Calculated properties

MgZnSe2 (P-4m2) by r2SCAN+rVV10, without spin-orbit coupling, averaged at 300 K, over all directions => direction-averaged hole mass 0.94 mₑ
ZnTiNb2O8 (P2) by r2SCAN+rVV10, averaged at 300 K => direction-averaged hole mass 2.92 mₑ
zircon-type HoVO4 by r2SCAN+rVV10, without spin-orbit coupling, averaged at 300 K, over all directions => direction-averaged hole mass 4.08 mₑ
Ba2InNbO6 (Fm-3m) by r2SCAN, averaged at 300 K, over all directions => direction-averaged hole mass 2.14 mₑ
wurtzite GaP (P63mc) by r2SCAN, without spin-orbit coupling, averaged at 300 K, over all directions => direction-averaged hole mass 0.61 mₑ; vs experiment: GaP (F-43m): hole mass 0.6 m_e (single value)
orthorhombic LiGaS2 by r2SCAN+rVV10, averaged at 300 K => direction-averaged hole mass 1.13 mₑ
Cu3VTe3Se (R3m) by r2SCAN+rVV10, without spin-orbit coupling, averaged at 300 K, over all directions => direction-averaged hole mass 0.46 mₑ
CaMn2Bi2 (P2_1/m) by r2SCAN+rVV10, without spin-orbit coupling, averaged at 300 K, over all directions => direction-averaged hole mass 0.51 mₑ
CaTi2SnO6 (Amm2) by r2SCAN, averaged at 300 K, over all directions => direction-averaged hole mass 1.25 mₑ
Sc3GaO6 (R-3) by r2SCAN+rVV10, averaged at 300 K => direction-averaged hole mass 3.48 mₑ
Bi4Ta2O11 (P-1) by r2SCAN, without spin-orbit coupling, averaged at 300 K => direction-averaged hole mass 5.09 mₑ
ordered Mg0.5Hg0.25Zn0.25S (I-42m) by r2SCAN, averaged at 300 K, over all directions => direction-averaged hole mass 1.08 mₑ
HfGeO4 (I4_1/a) by r2SCAN, averaged at 300 K, over all directions => direction-averaged hole mass 3.31 mₑ
CuCd2GaTe4 (I-42m) by r2SCAN+rVV10, without spin-orbit coupling, averaged at 300 K, over all directions => direction-averaged hole mass 0.64 mₑ
BiSc3S6 (C2/c) by r2SCAN+rVV10, without spin-orbit coupling, averaged at 300 K, over all directions => direction-averaged hole mass 0.84 mₑ
ordered Hf0.5Ti0.5O2 (P-1) by r2SCAN, averaged at 300 K => direction-averaged hole mass 2.34 mₑ